DFT-r2SCAN run on SnF2 (C2/c) finished: net magnetization = 0.00 μ_B/atom
DFT-r2SCAN run on BaSr2Br5Cl (Amm2) finished: net magnetization = 0.00 μ_B/atom
DFT-r2SCAN run on Na2ZnCl4 (I-42m) finished: net magnetization = 0.00 μ_B/atom
r2SCAN+rVV10 run on Pb5Sb2Te5 (P3m1) finished: net magnetization = 0.00 μ_B/atom
r2SCAN+rVV10 run on Pb2OS (P21/m) finished: net magnetization = 0.00 μ_B/atom
DFT-r2SCAN run on BiSbS2I2 (Pm) finished: net magnetization = 0.00 μ_B/atom
DFT-r2SCAN run on Ca2IrH5 (I4mm) finished: net magnetization = 0.00 μ_B/atom
DFT-PBEsol run on CsRbSe (P4/nmm) finished: net magnetization = 0.00 μ_B/atom